DFT results

Crystal; Space group; Method; 400–700 nm absorption cross section per volume of a sphere in water in the small-particle limit [μm²/μm³]; 700–1350 nm absorption cross section per volume of a sphere in water in the small-particle limit [μm²/μm³]
hexagonal Ta4C2AsP; P-6m2; r2SCAN; 14; 5.2
monoclinic Mg2Rh2Zn3; C2/m; r2SCAN; 20; 5.3
hexagonal Y3Sc3IrSi2; P-62m; r2SCAN; 17; 6.2
triclinic Au3Ge2Sb2; P-1; r2SCAN; 6.9; 1.4
Ba2Mg3Al; R-3m; r2SCAN; 25; 5.9
trigonal La2NF2; P-3m1; r2SCAN+rVV10; 11; 26
hexagonal BaNi9P5; P63/mmc; r2SCAN; 18; 5.7
hexagonal La3PdPt2In3; P-62m; r2SCAN; 18; 5.4